DFT results

compound  system  theory  remark  r(Pt-Cl) at the TS, bond formed [Å]  length of the shortest of 3 scissile Pt-Cl bonds in the transition-state geometry [Å]  Pt–Cl separation at the saddle point (longest of 3 bonds broken in the reaction) [Å]  lower bound on the imaginary frequency of the transition state [cm-1]
Pt(111) with 3.7 Cl per nm² on its terrace  etch step *PtCl3 + *Cl → PtCl4(g) (the Pt is an adatom, and takes Cl from the terrace), 1.07 nm² cell  r2SCAN+rVV10  its electronic state is in doubt  2.66  2.73  4.48  101